Relaxed structures from a DFT study of Al on Si's site at the perfect 60° dislocation in Si (Fd-3m)

They can include metastable forms and reference structures, such as a clean host or a free molecule. Learned potentials proposed many of the starting structures, and made any amorphous part.

The defect in the dipole's cell (AlSi575, charge +1), relaxed in r2SCAN:
576
Lattice="18.2425 -18.9558 -1.0481 21.6862 18.9558 0.6063 0 0 15.3992" pbc="T T T"
Si 23.817 -0.401 -0.166
Si 25.966 0.423 -0.181
Si 17.625 -2.759 -0.065
Si 19.82 -16.2 0.005
Si 22.105 -15.402 0.018
Si 20.046 -6.722 0.048
Si 22.258 -5.927 0.048
Si 15.473 -3.596 0.001
Si 22.103 -3.559 -0.033
Si 24.313 -2.74 -0.011
Si 15.472 -15.435 0.056
Si 15.633 -13.084 0.129
Si 22.272 -13.033 0.068
Si 17.839 -12.252 0.083
Si 24.546 -12.269 0.11
Si 17.888 -9.891 0.102
Si 24.593 -9.875 0.108
Si 20.099 -9.087 0.079
Si 13.496 -6.835 0.14
Si 26.84 -6.648 0.124
Si 15.639 -5.95 0.081
Si 29.087 -3.291 0.144
Si 11.298 -3.175 0.137
Si 13.536 -9.154 0.168
Si 26.849 -9.073 0.168
Si 29.092 -5.747 0.188
Si 11.336 -9.889 0.338
Si 10.893 -0.927 0.326
Si 31.539 -2.625 0.357
Si 9.128 -6.14 0.475
Si 38.799 -0.425 0.509
Si 32.259 -0.325 0.476
Si 34.522 0.388 0.529
Si 6.914 -6.788 0.6
Si 9.145 -3.856 0.587
Si 34.939 2.728 0.719
Si 4.995 -2.744 0.752
Si 30.793 3.814 0.881
Si 33.019 6.76 0.873
Si 5.438 -0.409 0.965
Si 7.711 0.314 1.034
Si 1.147 0.411 0.969
Si 30.805 6.101 0.998
Si 8.4 2.624 1.131
Si 28.598 9.862 1.133
Si 29.085 0.825 1.243
Si 28.652 3.08 1.315
Si 10.842 3.294 1.34
Si 10.84 5.747 1.295
Si 26.447 6.8 1.32
Si 13.085 9.064 1.315
Si 26.401 9.122 1.298
Si 24.303 13.067 1.345
Si 17.675 5.913 1.434
Si 24.299 5.927 1.395
Si 13.093 6.638 1.36
Si 19.888 6.708 1.432
Si 19.836 9.072 1.4
Si 15.342 9.864 1.375
Si 22.048 9.876 1.374
Si 22.097 12.237 1.393
Si 15.388 12.258 1.373
Si 17.663 13.021 1.411
Si 24.462 15.42 1.418
Si 15.621 2.728 1.496
Si 22.315 2.744 1.545
Si 17.832 3.547 1.517
Si 24.473 3.573 1.473
Si 17.832 15.39 1.462
Si 20.118 16.188 1.472
Si 13.973 -0.453 1.672
Si 20.528 -0.413 1.731
Si 16.113 0.391 1.662
Si 22.705 0.4 1.743
Si 27.175 -0.302 1.793
Si 18.753 -15.4 1.94
Si 18.751 -3.567 1.877
Si 25.539 -3.503 1.947
Si 14.374 -2.803 1.919
Si 20.938 -2.761 1.869
Si 16.517 -16.238 1.963
Si 18.928 -13.04 1.999
Si 21.166 -12.239 1.994
Si 21.218 -9.87 2.004
Si 16.793 -9.098 2.032
Si 23.455 -9.082 2.022
Si 16.735 -6.744 2.007
Si 23.417 -6.702 1.985
Si 18.92 -5.928 1.964
Si 25.651 -5.886 2.025
Si 12.361 -3.906 2.042
Si 27.776 -2.612 2.013
Si 14.573 -12.263 2.061
Si 14.61 -9.927 2.091
Si 27.973 -9.919 2.111
Si 30.226 -6.615 2.136
Si 12.434 -6.188 2.116
Si 32.518 -5.88 2.247
Si 10.234 -9.165 2.299
Si 32.64 -3.494 2.285
Si 34.989 -2.762 2.348
Si 31.195 0.688 2.314
Si 10.228 -6.865 2.362
Si 35.521 -0.434 2.447
Si 5.866 -5.964 2.546
Si 8.128 -2.948 2.544
Si 37.782 0.378 2.457
Si 5.943 -3.638 2.647
Si 33.954 3.611 2.663
Si 10.847 -0.894 2.77
Si 31.753 2.924 2.759
Si 34.055 5.94 2.771
Si 2.193 -0.396 2.895
Si 4.48 0.407 2.932
Si 8.57 -0.665 2.954
Si 4.953 2.744 2.991
Si 29.714 6.82 2.967
Si 29.696 9.122 3.031
Si 7.299 3.468 3.057
Si 7.42 5.859 3.092
Si 27.549 6.034 3.234
Si 9.708 6.602 3.197
Si 11.961 9.907 3.221
Si 25.312 9.928 3.216
Si 12.148 2.628 3.32
Si 27.658 3.709 3.334
Si 14.284 5.88 3.306
Si 16.519 6.692 3.345
Si 23.193 6.723 3.316
Si 16.48 9.073 3.309
Si 23.137 9.079 3.292
Si 18.719 9.859 3.324
Si 18.772 12.228 3.334
Si 25.347 12.257 3.254
Si 21.013 13.028 3.327
Si 25.564 2.787 3.422
Si 14.395 3.497 3.384
Si 21.18 3.556 3.448
Si 21.007 5.915 3.363
Si 21.192 15.39 3.387
Si 23.435 16.222 3.368
Si 12.688 0.31 3.5
Si 18.993 2.748 3.463
Si 17.215 -0.421 3.631
Si 19.379 0.4 3.627
Si 23.905 -0.395 3.694
Si 26.071 0.473 3.702
Si 15.483 -3.6 3.846
Si 22.104 -3.555 3.816
Si 11.22 -2.994 3.849
Si 17.632 -2.765 3.792
Si 24.32 -2.742 3.841
Si 19.821 -16.197 3.856
Si 15.463 -15.435 3.896
Si 22.103 -15.395 3.867
Si 22.271 -13.028 3.918
Si 17.838 -12.253 3.931
Si 20.099 -9.086 3.927
Si 20.048 -6.72 3.894
Si 15.639 -5.955 3.936
Si 22.261 -5.923 3.896
Si 15.629 -13.08 3.968
Si 24.545 -12.265 3.957
Si 17.887 -9.892 3.951
Si 24.592 -9.873 3.956
Si 13.541 -9.184 4.047
Si 26.848 -9.074 4.017
Si 13.51 -6.873 4.044
Si 26.838 -6.649 3.972
Si 29.09 -5.761 4.036
Si 29.079 -3.313 3.987
Si 11.335 -9.908 4.193
Si 31.511 -2.644 4.197
Si 32.089 -0.314 4.237
Si 9.137 -6.094 4.312
Si 34.422 0.401 4.335
Si 6.923 -6.758 4.441
Si 9.137 -3.796 4.411
Si 38.816 -0.432 4.369
Si 5.02 -2.745 4.618
Si 34.923 2.73 4.557
Si 33.011 6.74 4.729
Si 1.14 0.416 4.816
Si 30.8 3.778 4.758
Si 5.54 -0.42 4.854
Si 30.797 6.076 4.859
Si 7.882 0.293 4.971
Si 8.434 2.63 4.991
Si 28.6 9.889 4.976
Si 10.847 5.752 5.15
Si 26.427 6.854 5.12
Si 26.394 9.165 5.122
Si 10.857 3.302 5.199
Si 24.296 5.94 5.24
Si 13.097 6.64 5.211
Si 13.087 9.064 5.166
Si 15.344 9.861 5.227
Si 22.048 9.877 5.223
Si 22.099 12.239 5.244
Si 15.392 12.253 5.226
Si 24.309 13.066 5.201
Si 15.609 2.728 5.342
Si 28.715 2.968 5.304
Si 24.454 3.585 5.329
Si 17.671 5.91 5.284
Si 19.885 6.706 5.283
Si 19.835 9.072 5.25
Si 17.666 13.015 5.263
Si 17.838 15.381 5.314
Si 24.478 15.421 5.278
Si 20.121 16.183 5.322
Si 22.303 2.752 5.388
Si 17.827 3.542 5.366
Si 13.838 -0.499 5.494
Si 16.004 0.379 5.497
Si 20.54 -0.414 5.562
Si 22.703 0.407 5.559
Si 18.756 -3.57 5.731
Si 20.94 -2.761 5.719
Si 27.242 -0.323 5.687
Si 16.507 -16.235 5.808
Si 18.748 -15.404 5.79
Si 18.924 -13.042 5.849
Si 21.164 -12.241 5.845
Si 23.415 -6.704 5.836
Si 18.928 -5.929 5.815
Si 12.288 -3.737 5.805
Si 25.538 -3.508 5.799
Si 14.375 -2.807 5.757
Si 14.59 -12.277 5.916
Si 21.216 -9.872 5.854
Si 16.799 -9.096 5.882
Si 23.455 -9.084 5.872
Si 16.744 -6.741 5.858
Si 12.386 -6.061 5.931
Si 25.65 -5.89 5.877
Si 27.787 -2.64 5.865
Si 14.627 -9.95 5.951
Si 27.974 -9.914 5.961
Si 30.228 -6.613 5.988
Si 10.239 -9.144 6.139
Si 32.519 -5.873 6.094
Si 32.641 -3.484 6.13
Si 10.22 -6.842 6.201
Si 34.989 -2.759 6.19
Si 31.372 0.647 6.238
Si 35.474 -0.423 6.256
Si 37.759 0.381 6.287
Si 5.883 -5.957 6.401
Si 8.189 -2.946 6.418
Si 29.091 0.878 6.412
Si 5.987 -3.628 6.511
Si 33.995 3.62 6.524
Si 31.807 2.933 6.629
Si 34.07 5.947 6.626
Si 2.18 -0.395 6.726
Si 4.445 0.417 6.742
Si 4.953 2.75 6.833
Si 29.707 6.848 6.808
Si 8.771 -0.722 6.912
Si 7.299 3.483 6.898
Si 7.419 5.869 6.937
Si 29.699 9.147 6.872
Si 27.501 6.171 7.048
Si 9.708 6.609 7.046
Si 27.579 3.888 7.109
Si 23.14 9.085 7.142
Si 11.963 9.909 7.072
Si 25.322 9.919 7.074
Si 25.361 12.254 7.109
Si 12.151 2.598 7.18
Si 14.393 3.487 7.238
Si 14.281 5.872 7.159
Si 21.011 5.916 7.213
Si 16.517 6.687 7.197
Si 23.197 6.73 7.167
Si 16.479 9.067 7.16
Si 18.718 9.855 7.175
Si 18.771 12.224 7.186
Si 21.011 13.024 7.178
Si 21.188 15.385 7.237
Si 23.425 16.222 7.211
Si 18.993 2.748 7.312
Si 25.562 2.79 7.258
Si 21.18 3.555 7.3
Si 17.209 -0.417 7.444
Si 12.752 0.285 7.423
Si 23.817 -0.402 7.521
Si 19.385 0.399 7.453
Si 25.96 0.44 7.514
Si 17.623 -2.759 7.634
Si 19.823 -16.201 7.705
Si 22.108 -15.402 7.718
Si 20.047 -6.721 7.747
Si 22.259 -5.925 7.748
Si 15.472 -3.595 7.701
Si 22.103 -3.559 7.665
Si 24.313 -2.739 7.688
Si 15.477 -15.435 7.756
Si 15.634 -13.083 7.829
Si 22.274 -13.033 7.768
Si 17.84 -12.251 7.783
Si 24.547 -12.269 7.809
Si 17.889 -9.891 7.802
Si 24.594 -9.874 7.807
Si 20.1 -9.086 7.778
Si 13.497 -6.832 7.839
Si 26.842 -6.646 7.824
Si 15.64 -5.948 7.78
Si 29.095 -3.303 7.846
Si 11.299 -3.173 7.837
Si 13.538 -9.15 7.867
Si 26.85 -9.072 7.868
Si 29.096 -5.756 7.889
Si 11.339 -9.882 8.037
Si 10.892 -0.925 8.027
Si 31.54 -2.634 8.055
Si 9.129 -6.137 8.174
Si 38.81 -0.427 8.208
Si 32.229 -0.324 8.162
Si 34.507 0.393 8.218
Si 6.914 -6.782 8.3
Si 9.145 -3.853 8.286
Si 34.945 2.729 8.421
Si 4.996 -2.745 8.453
Si 30.793 3.842 8.583
Si 33.023 6.769 8.571
Si 5.439 -0.409 8.665
Si 7.712 0.314 8.734
Si 1.155 0.41 8.668
Si 30.807 6.126 8.697
Si 8.4 2.623 8.831
Si 28.597 9.869 8.833
Si 29.046 0.916 8.867
Si 28.635 3.168 9.02
Si 10.842 3.294 9.04
Si 10.841 5.747 8.995
Si 26.429 6.837 9.013
Si 13.086 9.063 9.016
Si 26.392 9.15 8.994
Si 24.304 13.066 9.046
Si 17.675 5.913 9.134
Si 24.292 5.937 9.092
Si 13.094 6.637 9.06
Si 19.888 6.708 9.132
Si 19.836 9.073 9.101
Si 15.344 9.861 9.075
Si 22.048 9.876 9.074
Si 22.097 12.237 9.094
Si 15.39 12.255 9.075
Si 17.665 13.018 9.112
Si 24.464 15.419 9.119
Si 15.621 2.729 9.195
Si 22.306 2.748 9.241
Si 17.832 3.548 9.216
Si 24.461 3.584 9.175
Si 17.835 15.387 9.163
Si 20.122 16.186 9.172
Si 13.973 -0.452 9.372
Si 20.523 -0.413 9.421
Si 16.112 0.392 9.363
Si 22.697 0.404 9.428
Si 27.179 -0.291 9.462
Si 18.755 -15.4 9.639
Si 18.751 -3.566 9.576
Si 25.543 -3.495 9.646
Si 14.374 -2.801 9.619
Si 20.937 -2.76 9.567
Si 16.519 -16.239 9.663
Si 18.928 -13.039 9.698
Si 21.167 -12.238 9.693
Si 21.219 -9.869 9.703
Si 16.794 -9.097 9.731
Si 23.457 -9.079 9.721
Si 16.735 -6.742 9.706
Si 23.42 -6.698 9.685
Si 18.921 -5.927 9.663
Si 25.654 -5.881 9.725
Si 12.362 -3.904 9.742
Si 27.785 -2.604 9.706
Si 14.574 -12.261 9.76
Si 14.61 -9.925 9.79
Si 27.973 -9.919 9.811
Si 30.227 -6.617 9.84
Si 12.435 -6.185 9.816
Si 32.519 -5.879 9.947
Si 10.237 -9.158 9.999
Si 32.64 -3.493 9.988
Si 34.99 -2.762 10.046
Si 31.171 0.708 9.985
Si 10.229 -6.86 10.061
Si 35.52 -0.432 10.132
Si 37.783 0.378 10.146
Si 5.866 -5.964 10.248
Si 8.128 -2.948 10.245
Si 5.942 -3.638 10.349
Si 33.954 3.614 10.359
Si 10.847 -0.893 10.472
Si 31.751 2.938 10.455
Si 34.055 5.944 10.47
Si 2.195 -0.398 10.596
Si 4.481 0.406 10.633
Si 8.569 -0.665 10.655
Si 4.954 2.744 10.692
Si 29.718 6.831 10.67
Si 29.698 9.132 10.731
Si 7.299 3.468 10.757
Si 7.42 5.859 10.791
Si 27.534 6.083 10.917
Si 9.708 6.602 10.897
Si 11.962 9.906 10.922
Si 25.311 9.929 10.925
Si 12.148 2.628 11.021
Si 27.636 3.775 11.029
Si 14.284 5.88 11.007
Si 16.52 6.692 11.046
Si 23.193 6.725 11.02
Si 16.481 9.072 11.01
Si 23.136 9.081 10.994
Si 18.72 9.858 11.025
Si 18.773 12.227 11.036
Si 25.347 12.258 10.959
Si 21.014 13.027 11.029
Si 25.561 2.799 11.116
Si 14.396 3.497 11.084
Si 21.007 5.915 11.064
Si 21.194 15.389 11.089
Si 23.437 16.22 11.069
Si 12.689 0.31 11.201
Si 18.993 2.749 11.163
Si 21.18 3.556 11.15
Si 17.219 -0.419 11.33
Si 19.385 0.401 11.325
Si 23.896 -0.389 11.369
Si 26.056 0.481 11.374
Si 15.484 -3.598 11.546
Si 22.106 -3.553 11.513
Si 17.634 -2.763 11.491
Si 24.323 -2.737 11.54
Si 19.82 -16.198 11.556
Si 15.46 -15.435 11.592
Si 22.102 -15.395 11.567
Si 22.271 -13.029 11.617
Si 17.838 -12.253 11.63
Si 17.887 -9.891 11.65
Si 20.1 -9.086 11.626
Si 20.048 -6.719 11.593
Si 15.641 -5.953 11.635
Si 22.262 -5.923 11.595
Si 11.22 -2.994 11.55
Si 15.628 -13.08 11.667
Si 24.544 -12.265 11.656
Si 24.592 -9.872 11.655
Si 13.545 -9.179 11.747
Si 26.848 -9.073 11.716
Si 13.512 -6.87 11.744
Si 26.837 -6.648 11.673
Si 29.088 -5.756 11.735
Si 29.076 -3.305 11.691
Si 11.338 -9.903 11.892
Si 31.509 -2.632 11.894
Si 32.089 -0.303 11.922
Si 9.137 -6.095 12.013
Si 34.421 0.401 12.014
Si 6.924 -6.76 12.143
Si 9.137 -3.797 12.112
Si 38.81 -0.431 12.065
Si 5.019 -2.746 12.319
Si 34.919 2.73 12.255
Si 33.016 6.747 12.428
Si 1.136 0.416 12.513
Si 30.797 3.781 12.453
Si 5.539 -0.421 12.555
Si 30.805 6.073 12.554
Si 7.881 0.293 12.672
Si 8.434 2.629 12.692
Si 28.601 9.887 12.68
Si 10.847 5.752 12.85
Si 26.432 6.847 12.836
Si 26.396 9.16 12.83
Si 28.702 2.954 12.911
Si 10.857 3.302 12.899
Si 24.298 5.938 12.941
Si 13.097 6.64 12.911
Si 13.087 9.065 12.867
Si 15.344 9.862 12.927
Si 22.048 9.875 12.926
Si 22.098 12.238 12.946
Si 15.391 12.254 12.927
Si 24.309 13.063 12.906
Si 15.611 2.728 13.043
Si 24.46 3.582 13.034
Si 17.672 5.909 12.986
Si 19.887 6.704 12.986
Si 19.835 9.071 12.952
Si 17.665 13.016 12.962
Si 17.836 15.383 13.014
Si 24.478 15.419 12.981
Si 20.119 16.184 13.021
Si 22.306 2.751 13.089
Si 17.828 3.541 13.067
Si 13.841 -0.499 13.194
Si 16.008 0.379 13.197
Si 20.549 -0.41 13.261
Si 27.153 -0.349 13.345
Si 22.717 0.407 13.258
Si 18.758 -3.568 13.43
Si 20.944 -2.759 13.418
Si 16.501 -16.236 13.506
Si 18.744 -15.405 13.488
Si 18.922 -13.043 13.548
Si 21.162 -12.244 13.544
Si 23.408 -6.712 13.535
Si 18.93 -5.927 13.514
Si 12.289 -3.738 13.505
Si 25.53 -3.522 13.499
Si 14.376 -2.807 13.457
Si 14.593 -12.272 13.615
Si 21.213 -9.875 13.554
Si 16.801 -9.093 13.582
Si 23.451 -9.09 13.572
Si 16.745 -6.738 13.557
Si 12.386 -6.063 13.632
Si 25.641 -5.902 13.578
Si 27.764 -2.642 13.56
Si 14.629 -9.947 13.65
Si 27.974 -9.913 13.661
Si 30.225 -6.607 13.688
Si 10.238 -9.148 13.839
Si 32.515 -5.867 13.792
Si 32.636 -3.475 13.829
Si 10.22 -6.846 13.901
Si 34.984 -2.755 13.888
Si 35.465 -0.419 13.949
Si 31.436 0.642 13.948
Si 37.75 0.381 13.982
Si 5.883 -5.959 14.103
Si 8.189 -2.947 14.118
Al 29.086 0.818 14.111
Si 5.987 -3.629 14.212
Si 33.991 3.63 14.221
Si 31.81 2.923 14.32
Si 34.074 5.951 14.325
Si 2.174 -0.393 14.426
Si 4.441 0.418 14.442
Si 4.952 2.75 14.533
Si 29.712 6.833 14.507
Si 8.771 -0.723 14.612
Si 7.298 3.483 14.597
Si 7.418 5.87 14.636
Si 29.7 9.135 14.573
Si 9.708 6.609 14.745
Si 27.618 3.83 14.784
Si 27.515 6.124 14.753
Si 23.142 9.081 14.844
Si 11.961 9.912 14.771
Si 25.326 9.909 14.783
Si 25.363 12.247 14.813
Si 12.151 2.597 14.879
Si 14.393 3.487 14.938
Si 14.281 5.872 14.858
Si 21.014 5.913 14.915
Si 16.516 6.688 14.897
Si 23.201 6.725 14.87
Si 16.478 9.068 14.86
Si 18.717 9.856 14.875
Si 18.769 12.225 14.886
Si 21.009 13.025 14.878
Si 21.185 15.387 14.937
Si 23.422 16.224 14.911
Si 18.996 2.747 15.013
Si 25.575 2.775 14.956
Si 21.185 3.551 15.003
Si 17.216 -0.417 15.145
Si 12.752 0.284 15.123
Si 19.394 0.399 15.156
